crystal  space group  system  theory  remark  result
Tl2BaPb2Te4  C2/m  -  DFT-PBEsol  -  average distance from the Tl site to its 14 nearest neighbors 3.908 Å
tin sesquiselenide  R-3m  cell parameters taken from Sn2Te3  r²SCAN+rVV10  doubtful: it relaxed to a cell whose proportions differ from the given one's by over 8%  electronic density of states near the Fermi level (within about 0.2 eV) 0.094 states/eV per atom
BeCdSe2  I-42d  -  DFT-PBEsol  -  formation energy per atom -0.66 eV atom⁻¹
Hf4MoS8Te2  P3m1  -  PBEsol+DMFT  -  largest long-lived d-shell local moment in the paramagnetic state 0.416 μ_B; max. instantaneous d moment 1.958 μ_B; quasiparticle mass enhancement 1/Z 1.148